HSE06 on r²SCAN geometries predicts that an O atom (bonded to 1 In, 1 Ga and 1 Zn; 3.22 Å from the defect) at an O vacancy (charge +2; the missing O was bonded to 1 In, 1 Ga and 1 Zn; nearest metals In at 2.2 Å, Ga at 2.4 Å, Zn at 2.7 Å, Zn at 2.8 Å and In at 3.2 Å) in amorphous InGaZnO4 (remark: such values missed their lab check; a learned potential made the glass; the sign means little, as η is near 1) has a ¹⁷O C_Q of 6.16 MHz.